Computed values

| Crystal | System | Functional | Remark | Result |
|---|---|---|---|---|
| amorphous oxide of In and Ga in the atomic ratio 1:1 | O atom (neighbours Ga at 2.01 Å (which has 5 O), In at 2.12 Å (5 O), In at 2.16 Å (5 O), In at 2.32 Å (5 O); 2.4 Å from the defect) at an O vacancy (charge +2; the missing O was bonded to 1 In and 2 Ga; nearest metals Ga at 1.9 Å, Ga at 2.1 Å, In at 2.4 Å, In at 3.4 Å and In at 3.6 Å) | HSE06 ΔSCF on r2SCAN geometries | not checked against measurements; a learned potential made the glass; without the cell's charged background, about 0.2 eV higher per unit of positive charge | ΔE_B(O 1s) with respect to the pristine-film O average 0.80 eV |
| α-cristobalite SiO2(101) with 4.9 single silanols per nm² | O atom (in a molecule with no bond to the surface; bonded to C and Sb; accepting an H bond from O; one of 3 alike) of intact adsorbed Sb(OEt)3, coverage 0.61 per nm² | r2SCAN ΔSCF on r2SCAN+rVV10 geometries | not checked against measurements; less sure, as electrons probably drifted into a level that the hole pulls down | core-level O 1s binding-energy shift (relative to O bonded to C and Sb in gaseous Sb(OEt)3) 0.14 eV; final-state (screening) part of the O 1s shift (relative to O bonded to C and Sb in gaseous Sb(OEt)3) -0.70 eV |